{"compound": "CuTmGe", "space_group": "P63mc, no. 186", "method": "DFT-PBEsol", "net spin moment [Bohr magnetons per atom]": 0.52}
{"compound": "Pd3Cr", "space_group": "I4/mmm, no. 139", "system": "at 2.5 GPa", "method": "LAK", "net spin moment [Bohr magnetons per atom]": 0.85}
{"compound": "Mo3Co4Sn2", "space_group": "P-3m1", "method": "DFT (r2SCAN)", "net spin moment [Bohr magnetons per atom]": 0.81}
{"compound": "VWS3Se", "space_group": "P3m1", "system": "at 4 GPa", "method": "rVV10", "net spin moment [Bohr magnetons per atom]": 0.13}
{"compound": "Co2AlSn", "space_group": "P4/mmm", "system": "P4/mmm order with 67% unlike pairs", "method": "DFT-PBEsol", "net spin moment [Bohr magnetons per atom]": 0.30}
{"compound": "RuPrSi", "space_group": "P4/nmm, no. 129", "method": "DFT (r2SCAN)", "remark": "4f moments left out", "net spin moment [Bohr magnetons per atom]": 0.00}
{"compound": "NbCr2Te6", "space_group": "P-31m, no. 162", "method": "DFT (LDA)", "remark": "not the ground state", "net spin moment [Bohr magnetons per atom]": 0.45}
{"compound": "Rh3Mn2As", "space_group": "P-3m1, no. 164", "system": "on the lattice of Mn2Rh3Sb", "method": "DFT-PBEsol", "net spin moment [Bohr magnetons per atom]": 1.62}
{"compound": "VTi3Se3Te5", "space_group": "P3m1, no. 156", "method": "rev-vdW-DF2", "net spin moment [Bohr magnetons per atom]": 0.07}
{"compound": "NiCo2Fe9", "space_group": "P4/mmm, no. 123", "method": "hybrid DFT (HSE06)", "net spin moment [Bohr magnetons per atom]": 2.56}
{"compound": "Pb5CoGd", "space_group": "P4/mmm, no. 123", "system": "+2% biaxial strain in the (001) plane", "method": "DFT (r2SCAN)", "net spin moment [Bohr magnetons per atom]": 1.20}
{"compound": "CoIr2Si4", "space_group": "C2/m", "method": "DFT (r2SCAN)", "net spin moment [Bohr magnetons per atom]": 0.07}
{"compound": "Mn3Rh", "space_group": "P-4m2", "method": "BEEF-vdW", "net spin moment [Bohr magnetons per atom]": 0.00}
{"compound": "Ni3Ag2Cu2", "space_group": "C2/m", "method": "DFT (LDA)", "net spin moment [Bohr magnetons per atom]": 0.00}
{"compound": "Co14PtFe", "space_group": "Amm2, no. 38", "method": "HISS", "net spin moment [Bohr magnetons per atom]": 1.89}
{"compound": "Mn7Pd3", "space_group": "C2/m, no. 12", "system": "on the lattice of Pd3Ni7", "method": "DFT-PBEsol", "remark": "doubtful", "net spin moment [Bohr magnetons per atom]": 0.49}
{"compound": "chromous oxide", "space_group": "P42/mmc, no. 131", "system": "-2.4% biaxial strain in the (001) plane", "method": "WC", "net spin moment [Bohr magnetons per atom]": 0.00}
{"compound": "Mg2Al2FeS6", "space_group": "C2/m", "method": "PBEsol+SOC", "net spin moment [Bohr magnetons per atom]": 0.36}
{"compound": "Eu2AuGe", "space_group": "Fm-3m", "system": "+1.5% shear strain between [001] and [110]", "method": "DFT-PBEsol", "net spin moment [Bohr magnetons per atom]": 3.35}
{"compound": "MnHgNa2Cl6", "space_group": "R3, no. 146", "method": "rMS-RPBEl", "net spin moment [Bohr magnetons per atom]": 0.50}
{"compound": "Ni3Pd2Co2", "space_group": "C2/m, no. 12", "method": "DFT-PBEsol", "net spin moment [Bohr magnetons per atom]": 0.89}
{"compound": "VSSe", "space_group": "Cm, no. 8", "method": "optB88-vdW", "net spin moment [Bohr magnetons per atom]": 0.28}
{"compound": "CrRuTlO6", "space_group": "P312, no. 149", "method": "TM", "net spin moment [Bohr magnetons per atom]": 0.46}
{"compound": "Fe2RbF5", "space_group": "Imma, no. 74", "method": "DFT (r2SCAN)", "net spin moment [Bohr magnetons per atom]": 0.00}
{"compound": "FeCuCaGe2", "space_group": "I-4m2, no. 119", "method": "MN15-L", "remark": "not the ground state", "net spin moment [Bohr magnetons per atom]": 0.62}
{"compound": "Co", "space_group": "Fm-3m", "system": "-3% uniaxial strain along [001], other dimensions held", "method": "PBEsol+SOC", "net spin moment [Bohr magnetons per atom]": 1.58, "experiment": "unstrained Co (fcc, Fm-3m): saturation moment per atom = 1.7 μB (bulk phase value)"}
{"compound": "MnBaSb2O8", "space_group": "C2/m, no. 12", "method": "DFT (r2SCAN)", "net spin moment [Bohr magnetons per atom]": 0.25}
{"compound": "MnK2S2", "space_group": "Ibam, no. 72", "system": "+1.5% uniaxial strain along [100]", "method": "r2SCAN0", "net spin moment [Bohr magnetons per atom]": 1.00}
{"compound": "Ir6FeHf", "space_group": "Fm-3m, no. 225", "method": "MS1", "remark": "not the ground state", "net spin moment [Bohr magnetons per atom]": 0.43}
{"compound": "anti-ThCr2Si2-type BiGd2O2", "system": "-2% biaxial strain in the (001) plane", "method": "LDA+U+SOC", "net spin moment [Bohr magnetons per atom]": 2.78}
{"compound": "Mg3Fe2Ce", "space_group": "P6/mmm, no. 191", "method": "DFT-PBEsol", "remark": "doubtful", "net spin moment [Bohr magnetons per atom]": 0.00}
{"compound": "Ta3NbFe4Co4Ga4", "space_group": "P-43m", "system": "+1.5% biaxial strain in the (111) plane", "method": "DFT-PBEsol", "net spin moment [Bohr magnetons per atom]": 0.25}